First-principles data

| crystal | system | method | result |
|---|---|---|---|
| reactant complex of the gas-phase oxygen transfer RuCl2(CO)2 + N2O → RuOCl2(CO)2 + N2 | total electron spin 0 | ωB97X-D3(BJ) | nitrogen–oxygen distance for the bond that the reaction cleaves 1.20 Å; N–O Mayer BO (bond cleaved in the reaction) 1.42; Ru–O distance (bond formed in the reaction) 2.28 Å; Mayer bond order of the Ru–O bond formed in the reaction 0.20 |
| saddle point on the gas-phase oxygen-transfer path from IrCl3 + N2O to IrOCl3 + N2 | reaction path with spin multiplicity 1 | ωB97X-D3(BJ) | N-O distance (breaking bond) 1.55 Å; Mayer bond order of the breaking N–O bond 0.61; bond-forming Ir···O distance 1.90 Å; MBO(Ir···O) for the bond being formed 0.88 |
| the reactant complex of the gas-phase oxygen transfer MoCp(CO)(NO) + N2O → MoOCp(CO)(NO) + N2 | singlet | ωB97X-D3(BJ) | nitrogen–oxygen distance for the bond that the reaction cleaves 1.18 Å; N–O Mayer BO (bond cleaved in the reaction) 1.82; Mo–O distance (bond formed in the reaction) 4.42 Å; Mayer bond order of the Mo–O bond formed in the reaction 0.02 |